GGA-PBE run on gold bismuth tin antimonide Au2Bi2SnSb (Pmm2, #25) finished: V/N = 28.5 Å^3/atom